With r2SCAN, we obtain for interstitial H paired with Cu substituting for Mo in Mo (Im3̄m) (108-site cell, d_pair = 2.79 Å, 2 host neighbors in common, CN(H–Mo) = 4) a minimum H-Mo distance of 1.82 Å. Calculations on the polar Pca2₁ phase of ZrO₂ with 6.25 cat.% Ba and compensating vacancies on 3.12% of O sites (ε_xx = ε_yy = -2% referred to the polar phase's (111) plane, this phase's own lowest-energy orientation, one SQS realization, Zr₃₀Ba₂O₆₂) with r2SCAN+rVV10 yield a Q_Bader(Ba), mean of 1.53 e, a Q_Bader(Zr), mean of 2.67 e and a Q_Bader(O), mean of -1.34 e. With r2SCAN on HSE06 geometries, we obtain for Os on Si's site in β-Si3N4 (P63/m) (charge -1, spin 1/2, about Cs symmetry, nucleus: Si with 4 N at 1.67 to 1.73 Å, 3.15 Å from the atom with the most spin) (remark: the isotropic part lacks core polarization) a ²⁹Si Fermi contact term of -13.1 MHz and an anisotropic part b of the silicon-29 hyperfine interaction (where A∥ = a + 2b) of -1.54 MHz. With PBEsol, we obtain for Ni₃Al (Pm3̄m) (L12, pulled along [100], free to relax laterally and in shear) (remark: past the first instability in PBEsol) a minimum Ni–Ni distance at maximum stress among atoms that are neighbors in the unstrained crystal of 2.34 Å, a longest Ni–Ni bond length at peak stress (bonds as defined in the unstrained crystal) of 2.90 Å, a min. Ni-Al distance at max. stress (neighbors defined at zero strain) of 2.34 Å and a longest Ni-Al distance at maximum stress among pairs that are neighbours in the undeformed lattice of 2.90 Å. With HSE06 ΔSCF, we obtain for a Hf atom (bonded to 6 O at 2.01 to 2.16 Å; 4.0 Å from the defect's centre; 4.3 Å into the amorphous HfO2 from the interface) at interstitial O (charge -2; 5.8 Å into the amorphous HfO2 from the interface) in a stack of HfO₂ on InGaZnO₄ (both amorphous) (remark: atoms' shifts narrowly missed their lab check; one small model of the interface; includes a wider rearrangement of the stack; atoms move off their sites; the frozen core made Hf's shifts 21% too large in test molecules) a ΔBE(Hf 4f) vs. the interior mean of defect-free amorphous HfO₂ of -0.35 eV. With HSE06-D3(BJ)//r2SCAN+rVV10, we obtain for the reaction O-H* + SiMe2(OMe)2 → O-SiMe2(OMe)* + MeOH (first ligand exchange) on hydroxylated α-Al2O3(0001), with 15.3 bridging OH per nm² (1.37 nm² cell) a slab LUMO energy relative to vacuum after the reaction step (any gaseous product removed) of -0.64 eV. Calculations on an isolated Rh atom dissolved in bond-switching-generated amorphous SiO₂ of standard density (midgap Fermi level) with HSE06 on r2SCAN geometries (remark: not checked against measurements; the glass is a bond-switching model) yield a q of the most stable charge state of 1 e. Calculations on an O atom (bonded to 3 In and 1 Ga; 3.22 Å from the defect) at an O vacancy (charge +2; the missing O was bonded to 4 In; nearest metals In at 2.2 Å, In at 2.5 Å, In at 2.5 Å, In at 2.6 Å and In at 3.1 Å) in amorphous In-Ga-Zn oxide (In:Ga:Zn = 4:1:1) with LAK on r2SCAN geometries (remark: such values missed their lab check; a learned potential made the glass) yield a ¹⁷O quadrupole coupling C_Q (eQV_zz/h) of -2.76 MHz. Calculations on the Cᵢ defect in baddeleyite (ZrO₂) with r2SCAN with HSE06 band edges (remark: a lower state may be missing; the host's gap may be too narrow) yield a trap level E_t − E_v (+/2−) of 3.53 eV and a trap depth E_c − E_t (+/2−) of 1.67 eV. Calculations on aqueous-phase Ge–Si bond scission by HF + H₃O⁺ in the SiGe model cluster GeH₂(SiH₃)-SiH₃ (cluster + 3 explicit waters, 1 mol dm⁻³ etchant as a preassociated complex, dissociative) with PBE0-D3(BJ)/SMD//B3LYP-D4 (remark: this method missed its lab check; ωB97M-V's barriers for Ge and SiGe are far above those from measured etch rates) yield a Gibbs free energy barrier at 25 °C (largest rise from the reactants or any preceding minimum) of 186.0 kJ mol⁻¹ and a log10 of the reaction rate per bond in 1/s from the Eyring equation at 25 °C with the preassociated etchant complex at 1 M of -19.8. With r2SCAN+rVV10, we obtain for the reaction Si-O + H2 → Si-H + H-O of one molecule with one Si-O bond in a-SiO₂ after densification (single typical site: bond length 1.61 Å, Si under attack with 4 O neighbors, departing O with 2 Si neighbors and a bond angle of 142°) (remark: not checked against measurements; the glass is a bond-switching model) a reactant complex energy with respect to the isolated molecule and the empty glass of 0.04 eV. With r2SCAN+rVV10, we obtain for an N atom (in C12H29N3Ta; bonded to 2 C and Ta) of the adsorbed product of the step O-H* + Ta(NtBu)(NEt2)3 → O-Ta(NtBu)(NEt2)2* + HNEt2 on hydroxylated m-HfO₂(1̄11) slab with 2.3 singly coordinated and 2.3 bridge-bonded OH groups per nm² of surface (coverage = 0.76/nm2) (remark: the product may have lower forms) a distance from N to its nearest bonded C neighbour of 1.47 Å, a largest bond length d(N–C) of 1.48 Å, a bond length d(N-Ta) of 2.02 Å and a vertical offset Δz from the highest non-H atom of the pre-adsorption surface of 2.6 Å.